Computed values

formula	symmetry	case	theory	remark	median speed (heat carriers along the worst direction) [km/s]	median lifetime (heat carriers along the worst direction) [ps]
SrZnSbF	P4/nmm	T/K = 300	r2SCAN	These force constants put the top of the spectrum at 290 cm⁻¹, where frozen waves give 316, so the fit is doubtful	1.3	6.9
YbOCl	R-3m	at 300 K	r2SCAN+rVV10	-	1.5	140